First-principles data

When Cs2CdCl2F2 (No. 139) is calculated with DFT (LDA) (remark: doubtful: it includes the strain energy of another functional's geometry), the energy of mixing from Cs2CdCl4 and Cs2CdF4 in the I4/mmm structure is 85.58 meV/atom.